Computed values

According to r²SCAN, La1 Ni3 (R-3m, #166) has a Drude plasma frequency of 2.31 eV, a Fermi-surface rms average of v_F of 1.64 ×10⁵ m/s, a product of electrical resistivity ρ and carrier mean free path λ of 19.7 ×10⁻¹⁶ Ω m², a smallest principal plasma frequency of 2.10 eV, a Drude plasma energy (maximum over directions) of 2.40 eV and a resistivity × MFP along the best axis of 18.3 ×10⁻¹⁶ Ω m².
At the r²SCAN level, Mg5Zn3 (Cmmm) shows a Drude plasma frequency of 7.32 eV, a Fermi-surface rms average of v_F of 11.0 ×10⁵ m/s, a product of electrical resistivity ρ and carrier mean free path λ of 10.5 ×10⁻¹⁶ Ω m², a smallest principal plasma frequency of 7.25 eV, a Drude plasma energy (maximum over directions) of 7.39 eV and a resistivity × MFP along the best axis of 10.3 ×10⁻¹⁶ Ω m².
According to r²SCAN, Hf12 N7 Zr1 (R-3, #148) has a Drude plasma frequency of 2.21 eV, a Fermi-surface rms average of v_F of 2.24 ×10⁵ m/s, a product of electrical resistivity ρ and carrier mean free path λ of 24.2 ×10⁻¹⁶ Ω m², a smallest principal plasma frequency of 2.05 eV, a Drude plasma energy (maximum over directions) of 2.51 eV and a resistivity × MFP along the best axis of 19.0 ×10⁻¹⁶ Ω m².
According to r²SCAN, Ti2Co3Ga (P-3m1) has a Drude plasma frequency of 2.52 eV, a Fermi-surface rms average of v_F of 3.09 ×10⁵ m/s, a product of electrical resistivity ρ and carrier mean free path λ of 25.4 ×10⁻¹⁶ Ω m², a smallest principal plasma frequency of 2.37 eV, a Drude plasma energy (maximum over directions) of 2.79 eV and a resistivity × MFP along the best axis of 21.5 ×10⁻¹⁶ Ω m².
At the r²SCAN level, Co6 La12 Zn1 (Im-3, #204) shows a Drude plasma frequency of 1.94 eV, a Fermi-surface rms average of v_F of 2.14 ×10⁵ m/s, a product of electrical resistivity ρ and carrier mean free path λ of 31.4 ×10⁻¹⁶ Ω m² and a spin polarization of the current of 1 %.
According to r²SCAN, Bi2 Co1 Ti6 (P-62m, #189) has a Drude plasma frequency of 0.91 eV, a Fermi-surface rms average of v_F of 1.10 ×10⁵ m/s, a product of electrical resistivity ρ and carrier mean free path λ of 71.6 ×10⁻¹⁶ Ω m², a smallest principal plasma frequency of 0.73 eV, a Drude plasma energy (maximum over directions) of 1.19 eV and a resistivity × MFP along the best axis of 44.2 ×10⁻¹⁶ Ω m².
At the r2SCAN+rVV10 level, Tl3Cr2NpSe6 (C2/m) shows a Drude plasma frequency of 0.67 eV, a Fermi-surface rms average of v_F of 1.61 ×10⁵ m/s, a product of electrical resistivity ρ and carrier mean free path λ of 200 ×10⁻¹⁶ Ω m², a smallest principal plasma frequency of 0.59 eV, a Drude plasma energy (maximum over directions) of 0.79 eV and a resistivity × MFP along the best axis of 159 ×10⁻¹⁶ Ω m².
According to r²SCAN, Ca4Ni4Si3 (Cmcm) has a Drude plasma frequency of 3.54 eV, a Fermi-surface rms average of v_F of 4.85 ×10⁵ m/s, a product of electrical resistivity ρ and carrier mean free path λ of 20.9 ×10⁻¹⁶ Ω m², a smallest principal plasma frequency of 0.93 eV, a Drude plasma energy (maximum over directions) of 5.07 eV and a resistivity × MFP along the best axis of 10.9 ×10⁻¹⁶ Ω m².
At the r²SCAN level, CaCu (Pnma) shows a Drude plasma frequency of 4.56 eV, a Fermi-surface rms average of v_F of 6.28 ×10⁵ m/s, a product of electrical resistivity ρ and carrier mean free path λ of 15.5 ×10⁻¹⁶ Ω m², a smallest principal plasma frequency of 3.65 eV, a Drude plasma energy (maximum over directions) of 5.24 eV and a resistivity × MFP along the best axis of 11.9 ×10⁻¹⁶ Ω m².
According to r²SCAN, Ge1 W1 Zr1 (Pnma, #62) has a Drude plasma frequency of 3.21 eV, a Fermi-surface rms average of v_F of 4.38 ×10⁵ m/s, a product of electrical resistivity ρ and carrier mean free path λ of 22.1 ×10⁻¹⁶ Ω m², a smallest principal plasma frequency of 2.71 eV, a Drude plasma energy (maximum over directions) of 3.67 eV and a resistivity × MFP along the best axis of 17.0 ×10⁻¹⁶ Ω m².
At the r²SCAN level, Pd3Zn2In2 (C2/m) shows a Drude plasma frequency of 6.56 eV, a Fermi-surface rms average of v_F of 9.23 ×10⁵ m/s, a product of electrical resistivity ρ and carrier mean free path λ of 11.0 ×10⁻¹⁶ Ω m², a smallest principal plasma frequency of 5.60 eV, a Drude plasma energy (maximum over directions) of 7.36 eV and a resistivity × MFP along the best axis of 9.16 ×10⁻¹⁶ Ω m².
At the r²SCAN level, Fe5 Ge3 (C2/c, #15) shows a Drude plasma frequency of 3.59 eV, a Fermi-surface rms average of v_F of 3.63 ×10⁵ m/s, a product of electrical resistivity ρ and carrier mean free path λ of 17.9 ×10⁻¹⁶ Ω m², a smallest principal plasma frequency of 3.32 eV, a Drude plasma energy (maximum over directions) of 3.79 eV and a resistivity × MFP along the best axis of 16.4 ×10⁻¹⁶ Ω m².